BEEF-vdW + harmonic transition-state theory on rescaled rev-vdW-DF2 geometries and vibrations predicts that O diffusion into the Si/Ti-terminated TiSi(210) surface (axes b < c < a, the most weakly bound atom of an adsorbed layer of 10.3 O atoms/nm² (10 per cell), with the others left on the surface, from its most stable site on the surface to that up to 2.15 Å deep) (remark: not checked against measurements) has a log10 of the rate constant in s⁻¹ (200 °C) of 6.2, a log10 of the rate constant in s⁻¹ (300 °C) of 7.4 and a log10 of the rate constant in s⁻¹ (400 °C) of 8.3.

rev-vdW-DF2 + harmonic transition-state theory gives P diffusion away from the bulk at the Si-terminated NbSi2(10-12) surface (1.0 P/nm², subsurface (≤ 2.15 Å deep) → surface, most stable site of each) (remark: not checked against measurements; a host atom moved far off its site; metastable, as a structure with a displaced host atom lies over 1 eV lower; the saddle leads to a state with a displaced host atom; almost no barrier, so only a formal rate) a log10 of the rate constant in s⁻¹ (200 °C) of 12.6, a log10 of the rate constant in s⁻¹ (300 °C) of 12.6 and a log10 of the rate constant in s⁻¹ (400 °C) of 12.6.

r2SCAN+rVV10 + harmonic transition-state theory on rescaled rev-vdW-DF2 geometries and vibrations predicts that F diffusion away from the bulk at the Sc-terminated ScSi(010) surface (axes c < a < b, 1.7 F atoms/nm², from its most stable site 2.15 to 4.3 Å deep to that up to 2.15 Å deep) (remark: not checked against measurements) has a log10 of the rate constant in s⁻¹ (200 °C) of -7.3, a log10 of the rate constant in s⁻¹ (300 °C) of -3.8 and a log10 of the rate constant in s⁻¹ (400 °C) of -1.3.

transition-state theory on r2SCAN+rVV10 predicts that the reaction C=C + NH3 → C(NH2)-CH of one molecule with one C=C bond in hydrogenated amorphous carbon (a-C:H) with 36% H (modelled as C96H54) (at one 1.35 Å bond picked as typical, with the attacked C bonded to 3 C, and the double bond's other C to 1 H and 2 C at angles of 120° and 124° to the bond) (remark: not checked against measurements; the glass is a bond-switching model; may be several orders of magnitude too high; no tunnelling or back reaction) has a log10 of the rate constant in s⁻¹ (once the molecule is beside the bond, 25 °C) of -54.5 and a log10 of the rate per bond in s⁻¹ (in equilibrium with the gas at 1 bar, 25 °C) of -54.6.

RPBE + harmonic transition-state theory on rescaled rev-vdW-DF2 geometries and vibrations gives inward diffusion of C at the N-terminated ε-TaN(10-11) surface (1.2 C atoms/nm², from its most stable site on the surface to that up to 2.15 Å deep) (remark: not checked against measurements; rough, as the saddle is mainly a motion of other atoms) a log10 of the rate constant in s⁻¹ (200 °C) of -4.8, a log10 of the rate constant in s⁻¹ (300 °C) of -1.7 and a log10 of the rate constant in s⁻¹ (400 °C) of 0.4.

transition-state theory on r2SCAN+rVV10 predicts that the reaction Si-O + NH3 → Si-NH2 + H-O of one molecule with one Si-O bond in a-TiSi2O6 (at one Si–O–Ti linkage of 159° chosen for a low-energy product, scissile bond 1.61 Å, 4 O around the attacked Si, 1 Si and 1 Ti around the leaving O) (remark: not checked against measurements; a learned potential made the glass; other bonds change too; may be several orders of magnitude too high; the search is unsure in glasses with a metal; the highest of 3 saddles; rough, as the saddle's unstable mode wasn't resolved; no tunnelling or back reaction) has a log10 of the rate constant in s⁻¹ (once the molecule is beside the bond, 25 °C) of 3.5.

RPBE + harmonic transition-state theory on rescaled rev-vdW-DF2 geometries and vibrations predicts that inward diffusive transport of hydrogen at the stepped (211)-oriented Rh surface (from the most stable absorbed state of H at depth ≤ 2.15 Å to that at depth 2.15–4.3 Å, at 1.4 atoms/nm², tunneling ignored) (remark: the same calculation in rev-vdW-DF2 missed its lab check) has a log10 of the rate constant in s⁻¹ (200 °C) of 6.8, a log10 of the rate constant in s⁻¹ (300 °C) of 7.9 and a log10 of the rate constant in s⁻¹ (400 °C) of 8.6.

transition-state theory on r2SCAN+rVV10 predicts that the reaction Ga-O + H2S → Ga-SH + H-O of one molecule with one Ga-O bond in a-Ga2O3 (attack on Ga bonded to 6 O, cleaving one typical 2.01 Å bond to O that links 3 Ga, at 107° and 131° to that bond) (remark: not checked against measurements; a learned potential made the glass; other bonds change too; may be several orders of magnitude too high; the search is unsure in glasses with a metal; no tunnelling or back reaction) has a log10 of the rate constant in s⁻¹ (once the molecule is beside the bond, 25 °C) of 9.1 and a log10 of the rate per bond in s⁻¹ (in equilibrium with the gas at 1 bar, 25 °C) of -41.9.

transition-state theory on r2SCAN+rVV10 gives the reaction Si-N + HBr → Si-Br + H-N of one molecule with one Si-N bond in a-Hf2Si2O5N2 (at one 1.75 Å bond picked for a low transition state and as typical, with the attacked Si bonded to 2 O and 2 N, and the leaving N to 3 Si at angles of 110° and 120° to the bond) (remark: not checked against measurements; a learned potential made the glass; other bonds change too; may be several orders of magnitude too high; the search is unsure in glasses with a metal; includes the molecule's move from another atom, where it may react more easily; the attacked bond doesn't fully break; a higher saddle may lie on the way; no tunnelling or back reaction) a log10 of the rate constant in s⁻¹ (once the molecule is beside the bond, 25 °C) of 7.1.

r2SCAN+rVV10 + harmonic transition-state theory on rescaled rev-vdW-DF2 geometries and vibrations predicts that out-diffusion of carbon at the (0001) face of titanium (C areal density 1.9 nm⁻², from the energetically preferred site 2.15–4.3 Å below the surface to that in the top 2.15 Å) (remark: the same calculation in rev-vdW-DF2 missed its lab check; magnetic, but relaxed without spin; a whole plane shifted sideways, so it may depend on the slab's size) has a log10 of the rate constant in s⁻¹ (200 °C) of -6.7, a log10 of the rate constant in s⁻¹ (300 °C) of -3.2 and a log10 of the rate constant in s⁻¹ (400 °C) of -0.8.

r2SCAN+rVV10 + harmonic transition-state theory on rescaled rev-vdW-DF2 geometries and vibrations predicts that inward diffusion of N at the Al-terminated θ-CuAl2(001) surface (the most weakly bound atom of an adsorbed layer of 5.5 N atoms/nm² (4 per cell), with the others left on the surface, from its most stable site up to 2.15 Å deep to that 2.15 to 5 Å deep) (remark: not checked against measurements; a whole plane shifted sideways, so it may depend on the slab's size) has a log10 of the rate constant in s⁻¹ (200 °C) of 2.9, a log10 of the rate constant in s⁻¹ (300 °C) of 4.7 and a log10 of the rate constant in s⁻¹ (400 °C) of 6.0.

BEEF-vdW + harmonic transition-state theory on rescaled rev-vdW-DF2 geometries and vibrations gives inward diffusion of B at the Cu(100) surface (1.7 B atoms/nm², from its most stable site up to 2.15 Å deep to that 2.15 to 4.3 Å deep) (remark: not checked against measurements; a host atom moved far off its site; metastable, as a structure with a displaced host atom lies lower; a whole plane shifted sideways, so it may depend on the slab's size) a log10 of the rate constant in s⁻¹ (200 °C) of 4.9, a log10 of the rate constant in s⁻¹ (300 °C) of 6.3 and a log10 of the rate constant in s⁻¹ (400 °C) of 7.3.

rev-vdW-DF2 + harmonic transition-state theory predicts that outward diffusion of H at the Pd(111) surface (the most weakly bound atom of an adsorbed layer of 15.1 H atoms/nm² (9 per cell), with the others left on the surface, from its most stable site up to 2.15 Å deep to that on the surface, no tunneling) (remark: not checked against measurements) has a log10 of the rate constant in s⁻¹ (200 °C) of 10.3, a log10 of the rate constant in s⁻¹ (300 °C) of 10.7 and a log10 of the rate constant in s⁻¹ (400 °C) of 10.9.

rev-vdW-DF2 + harmonic transition-state theory gives outward hopping of N atoms at the NiSi(010) surface with Ni/Si termination (axis convention b < a < c, θ(N) = 1.7 nm⁻², hop from the preferred site 0–2.15 Å deep to the preferred adsorption site) (remark: not checked against measurements; a host atom moved far off its site; metastable, as a structure with a displaced host atom lies lower; a whole plane shifted sideways, so it may depend on the slab's size) a log10 of the rate constant in s⁻¹ (200 °C) of 12.4, a log10 of the rate constant in s⁻¹ (300 °C) of 12.5 and a log10 of the rate constant in s⁻¹ (400 °C) of 12.5.

rev-vdW-DF2 + harmonic transition-state theory predicts that oxygen ingress at the (100) face of tungsten (1.2 O/nm², most stable surface site → most stable subsurface site within the top 2.15 Å) (remark: this method missed its lab check) has a log10 of the rate constant in s⁻¹ (200 °C) of -37.2, a log10 of the rate constant in s⁻¹ (300 °C) of -28.5 and a log10 of the rate constant in s⁻¹ (400 °C) of -22.4.

rev-vdW-DF2 + harmonic transition-state theory gives inward diffusion of B at the Mo/Si-terminated tetragonal MoSi2(110) surface (1.9 B/nm², most stable surface site → most stable subsurface site within the top 2.15 Å) (remark: not checked against measurements; the highest saddle may be that of a move along the surface; the saddle leads to a state with a displaced host atom) a log10 of the rate constant in s⁻¹ (200 °C) of 10.9, a log10 of the rate constant in s⁻¹ (300 °C) of 11.3 and a log10 of the rate constant in s⁻¹ (400 °C) of 11.5.

transition-state theory on r2SCAN+rVV10 gives the reaction Mg-O + NH3 → Mg-NH2 + H-O of one molecule with one Mg-O bond in a-MgSiO3 (one Mg–O bond (1.97 Å, chosen for a low saddle-point energy), Mg under attack 4-fold coordinated by O, leaving O shared by 1 Si and 2 Mg at 91° and 141° to the bond) (remark: not checked against measurements; a learned potential made the glass; other bonds change too; the search is unsure in glasses with a metal; the attacked bond doesn't fully break; no tunnelling or back reaction) a log10 of the rate constant in s⁻¹ (once the molecule is beside the bond, 400 °C) of 2.0, a log10 of the rate per bond in s⁻¹ (in equilibrium with the gas at 1 bar, 400 °C) of 0.2, a log10 of the rate constant in s⁻¹ (once the molecule is beside the bond, 900 °C) of 6.7 and a log10 of the rate per bond in s⁻¹ (in equilibrium with the gas at 1 bar, 900 °C) of 2.3.

BEEF-vdW + harmonic transition-state theory on rescaled rev-vdW-DF2 geometries and vibrations gives inward diffusion of H at the Al-terminated (110) surface of the γ phase of TiAl (indices of the four-atom cell, 1.5 H atoms/nm², from its most stable site up to 2.15 Å deep to that 2.15 to 5 Å deep, no tunneling) (remark: not checked against measurements) a log10 of the rate constant in s⁻¹ (200 °C) of 7.2, a log10 of the rate constant in s⁻¹ (300 °C) of 8.2 and a log10 of the rate constant in s⁻¹ (400 °C) of 8.9.

transition-state theory on r2SCAN+rVV10 predicts that the reaction B-C + CH3OH → B-OCH3 + H-C of one molecule with one B-C bond in SiBCN glass (H atomic fraction 8%, model stoichiometry Si28B24N54C8H10) (one 1.65 Å B-C bond singled out for a low TS, attacked B center bearing 2 N and 1 C, outgoing C attached to 3 B and 1 Si with its other bonds 103°, 113° and 117° from the one that breaks) (remark: not checked against measurements; the glass is a bond-switching model; this glass's gap and easiest reactions may be those of defects; may be several orders of magnitude too high; no tunnelling or back reaction) has a log10 of the rate constant in s⁻¹ (once the molecule is beside the bond, 25 °C) of -11.8 and a log10 of the rate per bond in s⁻¹ (in equilibrium with the gas at 1 bar, 25 °C) of -11.8.

BEEF-vdW + harmonic transition-state theory on rescaled rev-vdW-DF2 geometries and vibrations predicts that inward diffusion of O at the Al-terminated NiAl(100) surface (1.5 O atoms/nm², from its most stable site up to 2.15 Å deep to that 2.15 to 4.3 Å deep) (remark: not checked against measurements) has a log10 of the rate constant in s⁻¹ (200 °C) of 7.4, a log10 of the rate constant in s⁻¹ (300 °C) of 8.3 and a log10 of the rate constant in s⁻¹ (400 °C) of 9.0.

RPBE + harmonic transition-state theory on rescaled rev-vdW-DF2 geometries and vibrations predicts that N out-diffusion at the Si-terminated tetragonal WSi2(112) surface (8 N adatoms per cell (9.7 nm⁻²), the most weakly bound one resurfacing from its preferred site at most 2.15 Å deep to its preferred surface site while the rest remain adsorbed) (remark: not checked against measurements; the layer reconstructs the surface, and other reconstructions may be lower; the highest saddle may be that of a move along the surface) has a log10 of the rate constant in s⁻¹ (200 °C) of 3.0, a log10 of the rate constant in s⁻¹ (300 °C) of 4.8 and a log10 of the rate constant in s⁻¹ (400 °C) of 6.1.

rev-vdW-DF2 + harmonic transition-state theory gives inward migration of H at the PtSi(011) surface with Si termination (axes b < a < c, the most weakly bound atom of an adsorbed layer of 10.1 H atoms/nm² (8 per cell), with the others left on the surface, from its most stable site up to 2.37 Å deep to that 2.37 to 4.73 Å deep, no tunneling) (remark: not checked against measurements) a log10 of the rate constant in s⁻¹ (200 °C) of 8.5, a log10 of the rate constant in s⁻¹ (300 °C) of 9.3 and a log10 of the rate constant in s⁻¹ (400 °C) of 9.8.

transition-state theory on r2SCAN+rVV10 predicts that the reaction Si-O + HF → Si-F + H-O of one molecule with one Si-O bond in amorphous CaMgSi2O6 (at one 1.62 Å bond picked for a low transition state, with the attacked Si bonded to 4 O, and the leaving O to 1 Si and 2 Mg at angles of 110° and 120° to the bond) (remark: not checked against measurements; a learned potential made the glass; other bonds change too; may be several orders of magnitude too high; the search is unsure in glasses with a metal; the highest of 2 saddles; includes the molecule's move from another atom, where it may react more easily; the attacked bond doesn't fully break; no tunnelling or back reaction) has a log10 of the rate constant in s⁻¹ (once the molecule is beside the bond, 25 °C) of 11.5.

transition-state theory on r2SCAN+rVV10 gives the reaction Ge-Se + H2O → Ge-OH + H-Se of one molecule with one Ge-Se bond in a-GeSe2 (one site chosen for a low-lying TS, d(Ge–Se) = 2.41 Å, ∠Ge–Se–Ge = 108°, 4 Se on the attacked Ge, 2 Ge on the leaving Se) (remark: not checked against measurements; a learned potential made the glass; may be several orders of magnitude too high; the highest of 2 saddles; no tunnelling or back reaction) a log10 of the rate constant in s⁻¹ (once the molecule is beside the bond, 25 °C) of 0.3 and a log10 of the rate per bond in s⁻¹ (in equilibrium with the gas at 1 bar, 25 °C) of 0.0.

r2SCAN+rVV10 + harmonic transition-state theory on rescaled rev-vdW-DF2 geometries and vibrations gives sulfur ingress at the (0001) face of ruthenium (S at 1.7 atoms/nm², initial state the most stable surface site, final state the most stable site 2.15–4.3 Å beneath the surface) (remark: not checked against measurements; the saddle leads to a state with a displaced host atom) a log10 of the rate constant in s⁻¹ (200 °C) of -63.1, a log10 of the rate constant in s⁻¹ (300 °C) of -49.9 and a log10 of the rate constant in s⁻¹ (400 °C) of -40.6.

r2SCAN+rVV10 + harmonic transition-state theory on rescaled rev-vdW-DF2 geometries and vibrations predicts that outward diffusion of B at the Al/Rh-terminated RhAl(110) surface (1.3 B atoms/nm², from its most stable site 2.15 to 4.3 Å deep to that up to 2.15 Å deep) (remark: not checked against measurements) has a log10 of the rate constant in s⁻¹ (200 °C) of 7.0, a log10 of the rate constant in s⁻¹ (300 °C) of 8.1 and a log10 of the rate constant in s⁻¹ (400 °C) of 8.9.

transition-state theory on r2SCAN+rVV10 predicts that the reaction Ti-O + CH3OH → Ti-OCH3 + H-O of one molecule with one Ti-O bond in amorphous TiO2 (at one 1.97 Å bond picked as typical, with the attacked Ti bonded to 6 O, and the leaving O to 3 Ti at angles of 102° and 145° to the bond) (remark: not checked against measurements; a learned potential made the glass; other bonds change too; may be several orders of magnitude too high; the search is unsure in glasses with a metal; includes the molecule's move from another atom, where it may react more easily; the attacked bond doesn't fully break; no tunnelling or back reaction) has a log10 of the rate constant in s⁻¹ (once the molecule is beside the bond, 25 °C) of -16.2.

r2SCAN+rVV10 + harmonic transition-state theory on rescaled rev-vdW-DF2 geometries and vibrations predicts that F diffusion away from the bulk at the Si-terminated IrSi(011) surface (axis convention b < a < c, θ(F) = 1.3 nm⁻², hop from the preferred site 0–2.15 Å deep to the preferred adsorption site) (remark: not checked against measurements; a host atom moved far off its site; the saddle leads to a state with a displaced host atom) has a log10 of the rate constant in s⁻¹ (200 °C) of -6.1, a log10 of the rate constant in s⁻¹ (300 °C) of -2.8 and a log10 of the rate constant in s⁻¹ (400 °C) of -0.5.

BEEF-vdW + harmonic transition-state theory on rescaled rev-vdW-DF2 geometries and vibrations predicts that outward diffusion of P at the Si/Ti-terminated Ti5Si3(0001) surface (2.1 P atoms/nm², from its most stable site 2.15 to 4.3 Å deep to that up to 2.15 Å deep) (remark: not checked against measurements) has a log10 of the rate constant in s⁻¹ (200 °C) of -23.4, a log10 of the rate constant in s⁻¹ (300 °C) of -17.1 and a log10 of the rate constant in s⁻¹ (400 °C) of -12.6.

r2SCAN+rVV10 + harmonic transition-state theory on rescaled rev-vdW-DF2 geometries and vibrations gives O diffusion into the Co/Si-terminated CoSi2(110) surface (8 O adatoms per cell (9.9 per nm²), the least tightly bound one going from its lowest-energy absorbed state up to 2.15 Å deep to the lowest-energy one 2.15–4.3 Å deep, the rest staying on the surface) (remark: not checked against measurements; metastable, as a structure with a displaced host atom lies lower) a log10 of the rate constant in s⁻¹ (200 °C) of -11.2, a log10 of the rate constant in s⁻¹ (300 °C) of -6.9 and a log10 of the rate constant in s⁻¹ (400 °C) of -3.9.

transition-state theory on r2SCAN+rVV10 gives the reaction Si-Si + H2 → Si-H + H-Si of one molecule with one Si-Si bond in a-SiOₓ (x = 1.5, Si44O66 model) (at one 2.36 Å bond selected for low transition-state energy, attacked Si coordinated by 2 O and 2 Si, leaving Si by 2 O and 2 Si, its other bonds at 97°, 115° and 117° to the breaking bond) (remark: not checked against measurements; the glass is a bond-switching model; other bonds change too; may be several orders of magnitude too high; the highest of 2 saddles; no tunnelling or back reaction) a log10 of the rate constant in s⁻¹ (once the molecule is beside the bond, 25 °C) of -10.6 and a log10 of the rate per bond in s⁻¹ (in equilibrium with the gas at 1 bar, 25 °C) of -23.5.